First-principles data

1. ordered Sn<sub>0.75</sub>Si<sub>0.25</sub>O<sub>2</sub> (Cmmm, orthorhombic), O<sub>i</sub><sup>×</sup> center, 24-atom cell: PBEsol computed widest gap near the Fermi level 1.444 eV, computed gap between filled and empty levels 1.444 eV
2. GeSb2Se2Te2 (R3m), neutral Te vacancy (3-fold site), 28-atom cell: HSE06 computed widest gap near the Fermi level 0.415 eV, computed gap between filled and empty levels 0.415 eV